DFT results

- cubic HfZrCoIr (space group F-43m): r2SCAN net magnetization 0.44 μB/atom
- CaMnSn (space group P4/nmm): r2SCAN net magnetization 0.00 μB/atom
- tetragonal V2CrIr2CuAl2 (space group P-4m2): r2SCAN net magnetization 0.00 μB/atom
- tetragonal Hf2VFe5B2 (space group P4/mbm): r2SCAN net magnetization 0.03 μB/atom
- monoclinic MnPd4In (space group C2/m): r2SCAN net magnetization 0.00 μB/atom
- monoclinic Na3Mn2O6 (space group C2): r²SCAN+U net magnetization 0.45 μB/atom
- tetragonal La2Sc2BiSb (space group I4mm): r²SCAN+rVV10 net magnetization 0.60 μB/atom
- VNi7As2 (space group I4/mmm): r2SCAN net magnetization 0.00 μB/atom
- tetragonal Co4Be3B (space group P4/mmm): r2SCAN net magnetization 0.00 μB/atom
- triclinic Mo2(PO4)3 (space group P-1): r²SCAN+U net magnetization 0.00 μB/atom
- orthorhombic Eu2TiO5: r2SCAN net magnetization 1.50 μB/atom
- orthorhombic LaZr2Sn (space group Cmcm): r2SCAN net magnetization 0.13 μB/atom
- La5Ir3Al2 (space group I213): r2SCAN net magnetization 0.08 μB/atom
- CoPd6Cu (space group C2/m): r2SCAN net magnetization 0.46 μB/atom
- monoclinic SrCu(TeO3)2 (space group C2/c): r²SCAN+U net magnetization 0.00 μB/atom
- triclinic Ba7Nb3O15 (space group P1): r2SCAN net magnetization 0.04 μB/atom
- monoclinic Ta2Co3Ni2 (space group C2/m): r2SCAN net magnetization 0.42 μB/atom
- triclinic TlAg2TcBr8 (space group P-1): r²SCAN+rVV10 net magnetization 0.00 μB/atom
- Ba12V4O19 (space group C2/m): r²SCAN+U net magnetization 0.17 μB/atom
- FrMnBr3 (space group P63/mmc): r²SCAN+U+rVV10 net magnetization 0.00 μB/atom
- cubic K2LiGdCl6 (space group Fm-3m): r²SCAN+rVV10 net magnetization 0.70 μB/atom
- tetragonal EuCuTeF (space group P4/nmm): r2SCAN net magnetization 1.75 μB/atom
- triclinic Zr5Mn7 (space group P-1): r2SCAN net magnetization 0.00 μB/atom
- tetragonal CsK2CoO2 (space group I4/mmm): r2SCAN net magnetization 0.00 μB/atom
- Sc3Co2 (space group C2/m): r2SCAN net magnetization 0.00 μB/atom
- Mn4Ni15Pd (space group P4/mmm): r2SCAN net magnetization 1.26 μB/atom
- rhombohedral neptunium monocarbide (space group R-3m): r2SCAN net magnetization 1.51 μB/atom [lab value: NpC (Fm-3m): saturation moment per atom 0.7 μB]
- cubic Co3SiH (space group Pm-3m): r2SCAN net magnetization 0.00 μB/atom
- triclinic V5Mo4Cr2 (space group P-1): r2SCAN net magnetization 0.00 μB/atom
- monoclinic K2CrPuS4 (space group P2/m): r2SCAN net magnetization 1.00 μB/atom
- rhombohedral Li6CuF12 (space group R-3): r2SCAN net magnetization 0.05 μB/atom
- monoclinic V4Cr2C3As3 (space group C2/c): r2SCAN net magnetization 0.00 μB/atom